As2O3 in Fdd2 | DFT (PBEsol) | lattice constant a: 4.783 Å | lattice constant b: 16.99 Å | lattice constant c: 9.080 Å | density: 3.561 g/cm³ | mean distance to the nearest neighbour: 1.804 Å; vs experiment: As2O3 (arsenolite, Fd-3m): density = 3.87 g/cm³ (298 K, X-ray density)
NbNi in P4/mmm | DFT (PBEsol) | elastic constant C13: 160.8 GPa | elastic constant C33: 320.1 GPa | elastic constant C44: 115.2 GPa | Drude plasma energy (mean over directions): 6.692 eV | Drude plasma energy (in the basal plane): 6.780 eV | Drude plasma energy (along c): 6.513 eV